gas-phase reaction NiF2 + SiH4 → NiHF + SiH3F; PBE0-D3(BJ); magnitude of the imaginary frequency at the transition state 265 cm⁻¹; length of the Si-H bond being cleaved at the first-order saddle point 1.743 Å; length of the Ni-F bond being cleaved at the first-order saddle point 1.902 Å; forming Ni-H bond length in the transition state 1.615 Å; forming F-Si bond length in the transition state 1.831 Å